DFT results

According to RPBE, an antiperovskite Y3SnC(100) slab has a nitrogen adsorption energy calculated with the RPBE functional of -2.30 eV.
According to RPBE, an OsRh2Ir2(105) slab in No. 139 has a nitrogen adsorption energy calculated with the RPBE functional of -0.32 eV, an oxygen adsorption energy calculated with the RPBE functional of 0.45 eV and a ΔE_N* − ΔE_O* (RPBE) of -0.77 eV.
At the RPBE level, a WIr2(001) slab in No. 63 shows a nitrogen adsorption energy calculated with the RPBE functional of -1.17 eV, an oxygen adsorption energy calculated with the RPBE functional of -0.92 eV and a ΔE_N* − ΔE_O* (RPBE) of -0.25 eV.
According to RPBE, a SmNi2Ge2(001) slab in No. 139 has a nitrogen adsorption energy calculated with the RPBE functional of -0.21 eV.
According to RPBE, a ReRh2Pt(001) slab in No. 99 has a nitrogen adsorption energy calculated with the RPBE functional of -0.85 eV, an oxygen adsorption energy calculated with the RPBE functional of 0.00 eV and a ΔE_N* − ΔE_O* (RPBE) of -0.85 eV.
According to RPBE, an OsRh6Ir4(112) slab in No. 12 has a nitrogen adsorption energy calculated with the RPBE functional of -0.50 eV, an oxygen adsorption energy calculated with the RPBE functional of 0.36 eV and a ΔE_N* − ΔE_O* (RPBE) of -0.86 eV.
According to RPBE, an alpha-CeIr2Si2(001) slab has a nitrogen adsorption energy calculated with the RPBE functional of -1.38 eV, an oxygen adsorption energy calculated with the RPBE functional of -1.99 eV and a ΔE_N* − ΔE_O* (RPBE) of 0.61 eV.
According to RPBE, a ThNi2Si2(103) slab in No. 139 has a nitrogen adsorption energy calculated with the RPBE functional of -1.33 eV.
According to RPBE, a HoNiC(101) slab in No. 131 has a nitrogen adsorption energy calculated with the RPBE functional of -1.18 eV.
According to RPBE, a NdPtSi(112) slab in No. 109 has a nitrogen adsorption energy calculated with the RPBE functional of -0.93 eV.
At the RPBE level, a Ca3NiCu2(010) slab in No. 15 shows a nitrogen adsorption energy calculated with the RPBE functional of -0.14 eV.
According to RPBE, a NaGdCu2P2(0001) slab in No. 164 has a nitrogen adsorption energy calculated with the RPBE functional of 1.50 eV.
According to RPBE, a W3B2(010) slab in No. 65 has a nitrogen adsorption energy calculated with the RPBE functional of -0.95 eV, an oxygen adsorption energy calculated with the RPBE functional of -0.32 eV and a ΔE_N* − ΔE_O* (RPBE) of -0.63 eV.
According to RPBE, a CeCoC2(111) slab in No. 38 has a nitrogen adsorption energy calculated with the RPBE functional of -1.48 eV.
At the RPBE level, a KSrFe4P4(001) slab in No. 65 shows a nitrogen adsorption energy calculated with the RPBE functional of -1.55 eV.
According to RPBE, a ZrTc2Sb(110) slab in No. 225 has a nitrogen adsorption energy calculated with the RPBE functional of -1.45 eV.